The Zr_Al-Si_Al associate in α-Al2O3 (lowest-energy configuration for each charge state) was studied in HSE (remark: not checked against measurements), where its lowest principal value of the elastic dipole (positive if it expands the crystal) (charge -2, Fermi level at the valence band top) equals 16.2 eV, its middle principal value of the elastic dipole (positive if it expands the crystal) (charge -2, Fermi level at the valence band top) equals 57.6 eV and its highest principal value of the elastic dipole (positive if it expands the crystal) (charge -2, Fermi level at the valence band top) equals 57.6 eV. Within TASK on r2SCAN geometries, ZnTe:P (F-43m, [P] = 1.1×10²¹ cm⁻³, 6.25% of the Te sublattice) (neutral dopants in a periodic supercell, lattice constants fixed at the undoped r2SCAN+rVV10 values, without SOC) (remark: not checked against measurements) is found to have a number of free holes per dopant of 1. aqueous Si–N cleavage of the Si(OH)3-NHSi(OH)3 cluster model of SiN_x with water as the reactant and NH3 as the promoter (1 M etchant, 3 more waters treated explicitly, associative channel) was studied in PBE0-D3(BJ)/SMD//B3LYP-D4 (remark: this method missed its lab check), where its Gibbs energy of the product complex relative to the separated reactants (25 °C) equals -25.0 kJ/mol. Within rev-vdW-DF2, SiH3Cl adsorbed at 5.7 CO nm⁻² precoverage on the Ni-terminated δ-Ni2Si(100) surface (axes b<a<c) (A = 1.05 nm²) (remark: this method missed its lab check on clean surfaces; the layer rearranges into a higher form than its reference, and a lower one may exist; it may split as it lands) is found to have an adsorption energy (negative if bound) of -1.38 eV and a change in adsorption energy from the clean surface (positive if weaker) of 0.46 eV. C on O's site with added H near the interface of amorphous Al2O3 on amorphous InGaZn4O7 (1.9 Å into the amorphous InGaZn4O7 from interface 1) was studied in r²SCAN (remark: one site in one model; includes a wider rearrangement of the stack; not checked against measurements), where its binding energy (positive if bound) relative to a free H atom (charge +3 before and after) equals 2.40 eV, its binding energy (positive if bound) relative to a free H atom (charge +1 before and after) equals 3.11 eV and its binding energy (positive if bound) relative to a free H atom (charge -1 before and after) equals 2.68 eV. Within HSE06 on r2SCAN+rVV10 geometries, the polar Pca2₁ phase of ZrO2 with 6.25 cat.% In and compensating vacancies on 1.56% of O sites (film orientation (111), biaxial strain 0%, one Zr30In2O63 SQS, switching path: uniform, polar ↔ spacer layer swap) (remark: not checked against measurements) is found to have a switching barrier of 35.1 meV per formula unit. An O atom (bonded to 2 Ga and 1 Zn at 1.87 to 1.94 Å) in amorphous gallium-zinc oxide (2:1 Ga:Zn) (melt-quench model no. 7, without defects) was studied in LAK on r2SCAN geometries (remark: such values missed their lab check; a learned potential made the glass), where its quadrupole coupling C_Q of ¹⁷O equals 6.15 MHz. the gas-phase dissociative electron attachment e⁻ + YCp2(SiH3) → YCp(SiH3) + Cp⁻ was studied in B2GP-PLYP-D3(BJ)//ωB97X-D3(BJ) (remark: not checked against measurements), where its thermochemical threshold energy at 0 K equals 3.07 eV.